First-principles data

LDA run on D019 WCo₃ finished: mean density of states in a window of roughly ±0.2 eV centred on EF = 0.985 states/eV per atom, spin polarization near EF = -1.02 %, largest atomic spin magnetic moment = 0.170 μB
HSE12s run on Sn3Si6C in Imm2 finished: mean density of states in a window of roughly ±0.2 eV centred on EF = 0.097 states/eV per atom
r2SCAN run on CdGeN₂ (cadmium germanium nitride) in R-3m finished: mean density of states in a window of roughly ±0.2 eV centred on EF = 0.141 states/eV per atom
r2SCAN run on Ag1 Pd1 Zn3 in C2/c, at a pressure of 2.5 GPa finished: mean density of states in a window of roughly ±0.2 eV centred on EF = 0.266 states/eV per atom